First-principles data

We ran r2SCAN on Cu2HgS (I-42d) and found that its average QTAIM atomic volume of Cu is 15.5 Å^3, its average QTAIM atomic volume of Hg is 31.8 Å^3 and its average QTAIM atomic volume of S is 22.6 Å^3.
We ran r2SCAN+rVV10 on AuCuTe (No. 12) and found that its average QTAIM atomic volume of Cu is 12.1 Å^3, its average QTAIM atomic volume of Au is 21.0 Å^3 and its average QTAIM atomic volume of Te is 31.2 Å^3.
We ran r2SCAN on SrCu2Zn (R-3m) and found that its average QTAIM atomic volume of Sr is 21.6 Å^3, its average QTAIM atomic volume of Cu is 20.4 Å^3 and its average QTAIM atomic volume of Zn is 20.1 Å^3.
When La6RuTe5 (No. 12) is calculated with r2SCAN+rVV10, the average QTAIM atomic volume of La is 24.6 Å^3, the average QTAIM atomic volume of Ru is 35.9 Å^3 and the average QTAIM atomic volume of Te is 43.4 Å^3.
When AlZnZr (No. 187) is calculated with r2SCAN, the average QTAIM atomic volume of Zr is 16.1 Å^3, the average QTAIM atomic volume of Zn is 21.5 Å^3 and the average QTAIM atomic volume of Al is 14.7 Å^3.
When C26H24CdF2N8O10 (P-1) is calculated with r2SCAN+rVV10, the average QTAIM atomic volume of Cd is 14.7 Å^3, the average QTAIM atomic volume of C is 8.6 Å^3, the average QTAIM atomic volume of O is 17.5 Å^3, the average QTAIM atomic volume of N is 13.1 Å^3, the average QTAIM atomic volume of H is 4.6 Å^3 and the average QTAIM atomic volume of F is 16.7 Å^3.
When Rh4Si4Sr3 (No. 71) is calculated with r2SCAN, the average QTAIM atomic volume of Sr is 17.6 Å^3, the average QTAIM atomic volume of Rh is 23.5 Å^3 and the average QTAIM atomic volume of Si is 18.0 Å^3.
When MnSiTi (No. 189) is calculated with r2SCAN, the average QTAIM atomic volume of Ti is 10.6 Å^3, the average QTAIM atomic volume of Mn is 13.3 Å^3 and the average QTAIM atomic volume of Si is 19.0 Å^3.
When CsLaCuF6 (Imma) is calculated with r2SCAN+U, the average QTAIM atomic volume of Cs is 35.5 Å^3, the average QTAIM atomic volume of La is 18.4 Å^3, the average QTAIM atomic volume of Cu is 9.8 Å^3 and the average QTAIM atomic volume of F is 15.4 Å^3.
We ran r2SCAN on Y5Co2In4 (Pbam) and found that its average QTAIM atomic volume of Y is 17.3 Å^3, its average QTAIM atomic volume of Co is 22.4 Å^3 and its average QTAIM atomic volume of In is 31.9 Å^3.
When BaIn2ThTe4 (P2/m) is calculated with r2SCAN+rVV10, the average QTAIM atomic volume of Ba is 28.7 Å^3, the average QTAIM atomic volume of In is 31.6 Å^3, the average QTAIM atomic volume of Th is 25.1 Å^3 and the average QTAIM atomic volume of Te is 46.5 Å^3.
We ran r2SCAN on CaIO2Sb (No. 63) and found that its average QTAIM atomic volume of Ca is 13.4 Å^3, its average QTAIM atomic volume of Sb is 18.7 Å^3, its average QTAIM atomic volume of O is 14.3 Å^3 and its average QTAIM atomic volume of I is 42.4 Å^3.
When Br6Cs2InTl3 (No. 12) is calculated with r2SCAN+rVV10, the average QTAIM atomic volume of Cs is 39.1 Å^3, the average QTAIM atomic volume of Tl is 34.0 Å^3, the average QTAIM atomic volume of In is 33.9 Å^3 and the average QTAIM atomic volume of Br is 42.1 Å^3.
When TmSb (thulium monoantimonide) (No. 221) is calculated with r2SCAN+rVV10, the average QTAIM atomic volume of Tm is 17.4 Å^3 and the average QTAIM atomic volume of Sb is 34.3 Å^3.
When CuKS2TeZr (No. 63) is calculated with r2SCAN+rVV10, the average QTAIM atomic volume of K is 21.8 Å^3, the average QTAIM atomic volume of Cu is 13.5 Å^3, the average QTAIM atomic volume of Zr is 13.3 Å^3, the average QTAIM atomic volume of Te is 38.5 Å^3 and the average QTAIM atomic volume of S is 31.4 Å^3.
We ran r2SCAN on CrMo2V2 (No. 63) and found that its average QTAIM atomic volume of V is 11.2 Å^3, its average QTAIM atomic volume of Mo is 17.2 Å^3 and its average QTAIM atomic volume of Cr is 13.1 Å^3.
When SrRh (Cmcm) is calculated with r2SCAN, the average QTAIM atomic volume of Sr is 21.8 Å^3 and the average QTAIM atomic volume of Rh is 33.4 Å^3.
We ran r2SCAN on CaCu3O12Sn4 (No. 204) and found that its average QTAIM atomic volume of Ca is 11.7 Å^3, its average QTAIM atomic volume of Cu is 10.2 Å^3, its average QTAIM atomic volume of Sn is 9.6 Å^3 and its average QTAIM atomic volume of O is 12.0 Å^3.
We ran r2SCAN on Ba3Ni2Al2 (Pbcm) and found that its average QTAIM atomic volume of Ba is 29.8 Å^3, its average QTAIM atomic volume of Ni is 24.8 Å^3 and its average QTAIM atomic volume of Al is 26.3 Å^3.
When ScPO4 (P6422) is calculated with r2SCAN, the average QTAIM atomic volume of Sc is 10.4 Å^3, the average QTAIM atomic volume of P is 2.8 Å^3 and the average QTAIM atomic volume of O is 20.4 Å^3.
When MgMn4Pd5 (No. 47) is calculated with r2SCAN, the average QTAIM atomic volume of Mg is 5.5 Å^3, the average QTAIM atomic volume of Mn is 11.6 Å^3 and the average QTAIM atomic volume of Pd is 19.5 Å^3.
When BHf2In (No. 166) is calculated with r2SCAN, the average QTAIM atomic volume of Hf is 15.0 Å^3, the average QTAIM atomic volume of In is 29.4 Å^3 and the average QTAIM atomic volume of B is 16.2 Å^3.
When Co21Ga2B6 (Fm-3m) is calculated with r2SCAN, the average QTAIM atomic volume of Co is 10.2 Å^3, the average QTAIM atomic volume of Ga is 11.6 Å^3 and the average QTAIM atomic volume of B is 7.3 Å^3.
When Ga2O3 (gallia) (No. 36) is calculated with r2SCAN, the average QTAIM atomic volume of Ga is 9.1 Å^3 and the average QTAIM atomic volume of O is 17.5 Å^3.